First-principles data

Compound & Symmetry & Functional & Remark & Formation energy [eV per atom] \\
\hline
Mg$_{2}$CdZnS$_{4}$ & C2/m, no. 12 & r²SCAN & doubtful: it includes the strain energy of another functional's geometry & -1.16 \\
SnPbSTe & R3m, no. 160 & MACE-MPA-0 (machine-learned potential) & - & -0.30 \\
Ta$_{3}$Ru$_{2}$Al$_{3}$ & Pmm2, no. 25 & GGA-PBEsol & doubtful: it includes the strain energy of another functional's geometry & -0.31 \\
GeBi$_{2}$Se$_{2}$Te$_{2}$ & Imm2, no. 44 & GGA-PBE & doubtful: it includes the strain energy of another functional's geometry & -0.13 \\